Calculated properties

With DFT-HSE06, we obtain for the La3Ni3Ge2 (1 1 0) surface (Cmcm) (t_film = 7.8 Å) (remark: doubtful: it includes the strain energy of another functional's geometry) a surface energy of 1.1 J m⁻².